First-principles data

Compound, Case, Theory, d(H–N) for the 3rd–4th closest N atoms among the neighbours of H and of its original site [angstrom], Radial force constant for the 3rd to 4th shortest H–N contacts (counting N atoms neighbouring H or its unrelaxed site) [eV/Å²], H–Al distance (4th nearest Al among the neighbors of H and of its original site) [angstrom], H–Al bond-stretching force constant (4th closest Al atom among the neighbours of H and of its original site) [eV/Å²], H–Al distance (5th nearest Al among the neighbors of H and of its original site) [angstrom], H–Al bond-stretching force constant (5th closest Al atom among the neighbours of H and of its original site) [eV/Å²]
wurtzite AlN, "hydrogen at the nitrogen position, neutral, H relaxed off the site, like an interstitial beside a vacancy", r2SCAN meta-GGA, 2.31, 2.7, 3.22, 0.0, 3.25, -0.1